Computed values

| compound | space group | case | method | remark | result |
|---|---|---|---|---|---|
| IrMn3N | Pm-3m | - | PBEsol | doubtful | DOS within ~0.2 eV of EF 1.280 states/eV per atom |
| Fe-Co compound FeCo4 | #139 | - | LDA | - | DOS within ~0.2 eV of EF 1.100 states/eV per atom; DOS spin polarization near EF -43.96 %; max. atomic spin moment ms 2.429 μB |
| zirconium niobium carbide ZrNbC2 | #166 | - | LDA | - | DOS within ~0.2 eV of EF 0.313 states/eV per atom; average vF 6.339 10⁵ m/s |
| NbCoSi | P-62m | +1.12% shear strain between [0001] and [1-100] | PBEsol | - | DOS within ~0.2 eV of EF 0.850 states/eV per atom; energy difference ΔE with respect to the unstrained lattice 0.776 meV atom⁻¹; shearing stress (τ) 1.713 GPa |
| In2GaAs2Sb | #156 | - | LAK | - | DOS within ~0.2 eV of EF 0.051 states/eV per atom |
| Pt2Pd | P-3m1 | - | r2SCAN | - | DOS within ~0.2 eV of EF 1.790 states/eV per atom; average vF 3.469 10⁵ m/s |
| inverse perovskite Sc3InN | - | biaxially strained by -3% in the (001) plane | PBEsol | - | DOS within ~0.2 eV of EF 0.439 states/eV per atom; energy difference ΔE with respect to the unstrained lattice 27.97 meV atom⁻¹; average in-plane stress (tensile positive) -9.215 GPa |
| PbSiGe2 | #115 | +1% biaxial strain in (001), no Poisson relaxation | LDA | - | DOS within ~0.2 eV of EF 0.047 states/eV per atom; energy difference ΔE with respect to the unstrained lattice 2.200 meV atom⁻¹; average in-plane stress (tensile positive) 1.388 GPa |
| Ti-Ta compound TiTa | #65 | - | PW91 | - | DOS within ~0.2 eV of EF 1.823 states/eV per atom; average vF 3.472 10⁵ m/s |
| W-Mo compound WMo7 | #10 | - | PBEsol+SOC | - | DOS within ~0.2 eV of EF 0.626 states/eV per atom |
| FeB-type titanium monosilicide | #62 | biaxially strained by +3% in the (100) plane | r2SCAN | - | DOS within ~0.2 eV of EF 0.295 states/eV per atom |
| MnP-type nickel monosilicide | - | +2.4% strain along [001], no Poisson relaxation | PBEsol | - | DOS within ~0.2 eV of EF 0.312 states/eV per atom |